gaseous [(InBr3)2]⁺, doublet, rearranged, cation of: indium tribromide dimer by ωB97X-D3(BJ) → zero point energy (ZPE) 0.155 eV, lowest harmonic frequency 12 cm⁻¹, highest harmonic vibrational frequency 330 cm⁻¹
low-density a-InGaZnO₄ model with ρ = 5.24 g·cm⁻³, O atom (bonded to 2 In and 1 Ga; 3.10 Å from the defect) at an O vacancy (charge +2; the missing O was bonded to 1 In, 1 Ga and 1 Zn; nearest metals In at 2.2 Å, Zn at 2.2 Å, Ga at 2.8 Å, Zn at 3.1 Å and In at 3.5 Å) by HSE06 on r2SCAN geometries (remark: such values missed their lab check; a learned potential made the glass; includes a lasting rearrangement of the glass) → ¹⁷O C_Q 5.52 MHz
Si(111) with a full monolayer of atomic H in atop positions, ordered monolayer of the alkene C20H40 (Si-H* + R-CH=CH2 → Si-CH2CH2R*, R = octadecyl), 3.13 molecules/nm², 2 per cell by rev-vdW-DF2 (remark: not checked against measurements) → energy change per molecule on reaction of the gas with the uncoated surface (negative if energy is released) -2.79 eV, grafting energy per unit area from the vapour onto the ungrafted surface (negative = favourable) -8.7 eV/nm²
amorphous In-Ga-Zn oxide (In:Ga:Zn = 1:1:2), Ga atom (with a share of the trapped electrons; neighbours O at 1.88, 1.88 and 1.93 Å; nearest metal Ga at 2.68 Å; 1.57 Å from the defect) at an O vacancy (charge 0; the missing O was bonded to 2 Ga and 1 Zn; nearest metals Ga at 1.6 Å, Ga at 1.6 Å, Zn at 2.4 Å, Zn at 3.2 Å and Zn at 3.6 Å) by HSE06 on r2SCAN geometries (remark: such values missed their lab check; a learned potential made the glass) → ⁷¹Ga quadrupolar coupling constant C_Q -15.9 MHz, asymmetry parameter of the nuclear quadrupole interaction 0.77
an O vacancy with added H near the interface of amorphous HfO2 on amorphous In3GaZn2O8, 0.8 Å into the amorphous HfO2 from interface 1 by HISS (remark: one site in one model; the defect moves or rebonds away from this site; a lower structure may be missing; the passivant doesn't stay bonded at the defect; not checked against measurements) → ΔE_pass relative to H₂ molecules, EF at mid-gap of a-In₃GaZn₂O₈ (negative = exothermic) -1.15 eV
breakup of a free Si(NSi₂H₆) molecule into atomic silicon and NSi₂H₆⁻ on electron capture by r2SCAN-D4//ωB97X-D3(BJ) (remark: not checked against measurements) → minimum energy thermochemically required for the reaction at 0 K 1.49 eV
aluminum nitride (AlN) (P6₃mc), Ge_Al at the PSF on the (11-20) plane, R = 1/2[1-101], q = +1 by r²SCAN → net atomic charge of Ge from Bader analysis, site nearest the fault plane 2.03 e, shortest interatomic distance from Ge at the site adjacent to the fault plane (closest site) 1.85 Å, Bader charge on Ge in the bulk-like region far from the fault 2.08 e, shortest bond length of Ge in the bulk-like region away from the fault 1.871 Å
a-SiO₂ with a surface OH coverage of 4.1 per nm², reaction O-H* + CoCp2 → O-Co(C5H5)* + CpH (CoCp2 = bis(cyclopentadienyl)cobalt) at a full inhibitor layer of (dimethylamino)trimethylsilane (bound by SiMe3(NMe2) + H* → SiC3H9* + C2H7N; 2.8 per nm²), 1.45 nm² supercell by optB88-vdW//r2SCAN+rVV10 (remark: not checked against measurements; one patch of a glass that a learned potential made; the slab has a lower form) → net reaction energy with reactants and products at infinite separation 0.84 eV